Computed values

Compound  Space group  Method  Result
In4Mg5Pd4  I4/m, #87  r2SCAN meta-GGA  magnitude of the In quadrupole coupling constant 309 MHz; highest ν_NQR(In) 51.1 MHz
Br6InNaSn2  P1, #1  r2SCAN+rVV10  magnitude of the In quadrupole coupling constant 41.8 MHz; highest ν_NQR(In) 6.71 MHz
Ni2RhV  Pmmn, #59  r2SCAN meta-GGA  magnitude of the Ni quadrupole coupling constant 1.42 MHz; highest ν_NQR(Ni) 0.725 MHz; EFG tensor eigenvalue Vzz for Rh 6.94 ×10²¹ V/m²; asymmetry parameter of the electric field gradient at Rh 0.55
BaPdPtSb2  I4/mmm, #139  r2SCAN+rVV10  magnitude of the Pd quadrupole coupling constant 26.0 MHz; highest ν_NQR(Pd) 7.33 MHz
C12H20N12Na2NiO18  P-1, #2  r2SCAN+rVV10  magnitude of the Ni quadrupole coupling constant 90.5 MHz; highest ν_NQR(Ni) 45.6 MHz
HfPt6Sb  P4/mmm, #123  r2SCAN meta-GGA  magnitude of the Sb quadrupole coupling constant 69.0 MHz; highest ν_NQR(Sb) 20.7 MHz
Ag6AlSb  P4/mmm, #123  r2SCAN meta-GGA  magnitude of the Sb quadrupole coupling constant 53.5 MHz; highest ν_NQR(Sb) 16.1 MHz
OSeV  P3m1, #156  r2SCAN+rVV10  magnitude of the O quadrupole coupling constant 0.528 MHz; highest ν_NQR(O) 0.158 MHz; EFG tensor eigenvalue Vzz for Se -17.2 ×10²¹ V/m²; asymmetry parameter of the electric field gradient at Se 0.00
Pd5ZnSb  P4/mmm  r2SCAN meta-GGA  magnitude of the Sb quadrupole coupling constant 80.5 MHz; highest ν_NQR(Sb) 24.2 MHz
B2GeNi5Zn2  P4/mbm, #127  r2SCAN meta-GGA  magnitude of the Ge quadrupole coupling constant 29.8 MHz; highest ν_NQR(Ge) 4.96 MHz; EFG tensor eigenvalue Vzz for B -0.69 ×10²¹ V/m²; asymmetry parameter of the electric field gradient at B 0.45; magnitude of the B quadrupole coupling constant 0.681 MHz; highest ν_NQR(B) 0.352 MHz
La6Zn2N  P21/c  r2SCAN meta-GGA  magnitude of the N quadrupole coupling constant 0.272 MHz; highest ν_NQR(N) 0.233 MHz
Cs3LaSb2Te6  C2/m, #12  r2SCAN+rVV10  magnitude of the Sb quadrupole coupling constant 24.5 MHz; highest ν_NQR(Sb) 7.35 MHz